First-principles data

wurtzite AlN in P63mc, N on Al's site, charge -1, spin 1/2, about Cs symmetry, nucleus: Al with 4 N at 1.87 to 1.95 Å, 2.33 Å from the atom with the most spin, mean of 2 alike by PBEsol on HSE06 geometries → ²⁷Al nuclear quadrupole coupling constant (NQCC) 5.12 MHz, atomic spin population (Voronoi partitioning) 0.019 electrons
α-Al2O3 in R-3c, C on O's site, charge +1, spin 1/2, about C1 symmetry, nucleus: Al with 5 O at 1.87 to 2.02 Å and 1 C at 1.94 Å, 1.94 Å from the atom with the most spin by DD-PBE0 on HSE06 geometries (remark: this charge is never the stable one) → ²⁷Al nuclear quadrupole coupling constant (NQCC) -12.7 MHz, atomic spin population (Voronoi partitioning) -0.001 electrons